Calculated properties

Within DFT (PBEsol), IrRhCo2 in Cm (-1% uniaxial strain along [010]) is found to have a volume of 12 Å³ per atom.

Within DFT (PBEsol), PbZnTe₂ in P3m1 is found to have a density of 6.266 g/cm³, a mean distance to the nearest neighbour of 2.800 Å, a lattice constant a of 4.351 Å, a lattice constant c of 25.60 Å and a mean distance from the Pb site to its 4 nearest neighbours of 3.107 Å.

CrTaC₂ in P4/mmm was studied in revPBE, where its volume equals 10 Å³ per atom.

TiTaWCo₉ in P3m1 ([0001] axis strained uniaxially by +1.2%) was studied in PET-OMat-S (machine-learned potential), where its energy relative to the unstrained cell equals 2.169 meV/atom and its uniaxial stress, positive in tension equals 4.797 GPa.

β-PtO2 in Pnnm was studied in DFT (PBE), where its lowest optical phonon at the zone centre (negative if imaginary) equals 170.0 cm⁻¹.

Within DFT (r2SCAN), BAlPSb in Pmm2 is found to have a density of states within about 0.2 eV of the Fermi level of 0.249 states/eV per atom and a mean Fermi velocity of 5.350 10⁵ m/s.

Within PET-OMat-S (machine-learned potential), Mg₂TiGeO₆ in R3 (remark: without LO-TO splitting) is found to have a highest zone-center phonon frequency of 677 cm⁻¹.

KAlZr₂O₆ in P4/mmm was studied in HSE06@PBE, where its calculated smallest direct gap equals 1.725 eV.

ZrAl₅C₆ in C2/m was studied in DFT (PBE), where its volume equals 10 Å³ per atom.

Within DFT (r2SCAN), TiVSi₂ in Pmm2 (ε_biax = +2.4% in the (010) plane, all other strains zero) is found to have a mean distance to the nearest neighbour of 2.555 Å, a shortest distance from V to its first shell of neighbours of 2.523 Å and a longest distance from V to its first shell of neighbours of 2.922 Å.

Within HSE06@PBE, ordered W₀.₅Mo₀.₅STe in P3m1 (+3% equibiaxial strain in (0001)) is found to have a calculated band gap of 0.7 eV.

lithium niobite (LiNbO₂) (-0.5% equibiaxial strain in (0001)) was studied in DFT (PBEsol), where its mean electronic relative permittivity equals 8.550.

Within GW (G0W0 from PBE), ordered Ga₀.₇₅Al₀.₂₅P₀.₇₅As₀.₂₅ in Cm ([010] axis strained uniaxially by +3%) is found to have a calculated smallest direct gap of 2.087 eV.

Within DFT (PBEsol), MnCoPtNi in Pmmm (remark: doubtful) is found to have a density of states within about 0.2 eV of the Fermi level of 1.265 states/eV per atom and a spin polarisation near the Fermi level of 16.42 %.

Within DFT (r2SCAN), HfGeSi2O8 in P1 is found to have a hole mass (harmonic mean over directions) of 3.195 m_e and an energy relative to the C222 order of -116.1 meV/atom.

Within DFT (PBEsol), ordered ZnTe₀.₇₅S₀.₂₅ in P-43m (ε_biax = -2.4% in the (001) plane, all other strains zero) (remark: without LO-TO splitting) is found to have a highest zone-center phonon frequency of 288 cm⁻¹.